Calculated properties

Calculations on PtAl2 (space group Fm-3m, No. 225) (CaF2 prototype, tensile axis ∥ [100], constant hydrostatic P = 8 GPa, other σ_ij relaxed, σ = ε = 0 under pressure alone) with r2SCAN yield a transverse strain (along [010], at 1% tensile strain) of -0.4 %, a transverse strain (along [010], at 2.5% tensile strain) of -1.0 %, a transverse strain (along [010], at 5% tensile strain) of -2.0 % and a transverse strain (along [010], at 7.5% tensile strain) of -2.9 %.
Calculations on a Ga atom (bonded to 4 O; 2.50 Å from the defect) at interstitial H (charge +1; as a hydroxyl; nearest metals Ga at 2.5 Å, In at 2.7 Å, In at 2.7 Å, Ga at 2.8 Å and In at 3.1 Å) in amorphous In-Ga oxide (In:Ga = 1:1) with r2SCAN (remark: such values missed their lab check; a learned potential made the glass) yield a quadrupole coupling C_Q of ⁷¹Ga of -19.6 MHz and a field-gradient asymmetry η of 0.28.
With PBEsol, we obtain for cation-codoped polar orthorhombic HfO2 containing Y (3.12% of cation sites) and P (3.12% of cation sites) (zero stress, single Hf30YPO64 SQS cell, homogeneous polarization switching with polar and spacer layers interchanged) (remark: the same calculation in r2SCAN+rVV10 missed its lab check; another path to the same state is lower; real films switch at far lower fields) an intrinsic coercive field from the path's steepest slope (forward) of 16.9 MV/cm and an intrinsic coercive field from the path's steepest slope (backward) of 18.8 MV/cm.
With r2SCAN, we obtain for a Ga atom (bonded to 4 O; 2.76 Å from the defect) at an O vacancy holding one H (charge +1; as H on metal; the missing O was bonded to 3 Ga; nearest metals Ga at 1.8 Å, Ga at 1.9 Å, Ga at 2.8 Å, Ga at 3.5 Å and Ga at 3.7 Å) in amorphous Ga-Zn mixed oxide with a molar Ga-to-Zn ratio of 2:1 (remark: such values missed their lab check; a learned potential made the glass; includes a lasting rearrangement of the glass) a quadrupole coupling C_Q of ⁷¹Ga of 14.4 MHz and a field-gradient asymmetry η of 0.51.
Calculations on the N,N'-dimethylacetamidinate complex Al(Me-amd)(CH3)2 adsorbed on the Al-terminated (100) surface of NiAl (Me-amd: N,N'-dimethylacetamidinate) with detailed balance with unit sticking on rev-vdW-DF2 (remark: this method missed its lab check on binding energies; some starts fell apart, so it may be short-lived) yield a log10 of the desorption rate constant in s⁻¹ (200 °C) of -10.3, a log10 of the desorption rate constant in s⁻¹ (300 °C) of -4.7 and a log10 of the desorption rate constant in s⁻¹ (400 °C) of -0.7.
With PBEsol ΔSCF on r²SCAN+rVV10 geometries, we obtain for a surface Hf atom (bonded to 4 O and 2 F, and to F of the adsorbate; 1.1 Å below the adsorbate-free surface's top heavy atom) beside intact adsorbed hexafluoroacetylacetone (enol) on fluorine-terminated m-HfO2(001) with a bridging F density of 7.6 nm⁻² (θ = 0.95 nm⁻²) (remark: its lab check passed, but had no case like this; one of several forms of this termination; the surface is metastable, as it has a lower form; at best metastable, as a reacted form is lower; less sure for a transition metal in a compound) a core-level Hf 4f7/2 binding-energy shift (relative to the substrate's own line) of 0.70 eV.
With PBEsol ΔSCF on r²SCAN+rVV10 geometries, we obtain for a surface Ga atom (bonded to H and 3 O; level with the adsorbate-free surface's top heavy atom) beside reacted trisilylamine (split into H8NSi3 (on Ga and O) and H (on Ga)) on pristine β-Ga2O3(010) (θ = 0.73 nm⁻²) (remark: its lab check passed, but had no case like this; the surface is metastable, as it has a lower form; its calibration, in a metal, may not carry over; other products may be lower) a core-level Ga 2p3/2 binding energy (from the vacuum level of the adsorbate-free surface, calibrated to one measured line) of 1123.07 eV.
With r2SCAN, we obtain for a Ga atom (bonded to 4 O at 1.83 to 1.92 Å) in amorphous In-Ga mixed oxide with a molar In-to-Ga ratio of 1:5 (undefected host, quenched structure no. 4) (remark: such values missed their lab check; a learned potential made the glass) a quadrupole coupling C_Q of ⁷¹Ga of 27.0 MHz and a field-gradient asymmetry η of 0.43.
Calculations on a parallel bilayer of CaI2 in AbC AbC stacking (sites lettered from the bottom, anions in capitals) with HSE06 on r²SCAN+rVV10 geometries (remark: not checked against measurements) yield a valence band maximum relative to the vacuum above (at Γ) of -7.357 eV, a share of the valence band maximum on layer 1 from the bottom of 50 %, a share of the valence band maximum on layer 2 from the bottom of 50 %, a conduction band minimum relative to the vacuum above (at M) of -2.465 eV, a share of the conduction band minimum on layer 1 from the bottom of 50 % and a share of the conduction band minimum on layer 2 from the bottom of 50 %.
With G0W0@ωB97X-D3(BJ)//ωB97X-D3(BJ), we obtain for gaseous La(OEt)3 (name: triethoxolanthanum) (remark: not checked against measurements) a binding energy of occupied level 13 (counted from the highest, with levels of like energy grouped) of 25.2 eV and a binding energy of occupied level 14 (counted from the highest, with levels of like energy grouped) of 29.4 eV.
With PBEsol, we obtain for an ordered alloy with Hf on 1 of 16 Ru sites in Ru (space group P63/mmc, No. 194) (electrically neutral P-6m2 cell of Ru15Hf, tensile test along [0001], fully relaxed apart from the imposed strain) a true tensile stress (at 1% tensile strain) of 5.14 GPa, a true tensile stress (at 2.5% tensile strain) of 12.3 GPa, a true tensile stress (at 5% tensile strain) of 22.5 GPa, a true tensile stress (at 7.5% tensile strain) of 30.8 GPa, a true tensile stress (at 10% tensile strain) of 35.8 GPa and a true tensile stress (at 12.5% tensile strain) of 36.7 GPa.
With ωB97M-V//r²SCAN+rVV10, we obtain for the etch step COF2(g) → COF (on 1 O and 1 Ti) + F (on 1 Ti) (COF2 breaking its C-F bond) on clean anatase TiO2(001) (lateral cell area of 1.28 nm²) (remark: not checked against measurements; a barrierless path may exist; a higher saddle may lie on the way; the path starts from an adduct; the saddle covers only a later part of the step; the surface is metastable, as it has a lower form) an activation barrier (from the adsorbed state) of 0.55 eV and a transition-state energy (relative to the separated reactants) of -1.93 eV.